DFT results

LDA gives a (0001)-oriented slab of Ni (~8 Å thick, outermost Ni replaced by Fe) a density of states within about 0.2 eV of the Fermi level of 1.146 states/eV per atom, a spin polarisation near the Fermi level of -41.68 % and a largest spin moment on one atom of 2.121 μB. r²SCAN predicts that the (100) surface of La2BiO2 [I4/mmm] (6.1 Å film) (remark: doubtful) has a density of states within about 0.2 eV of the Fermi level of 0.220 states/eV per atom.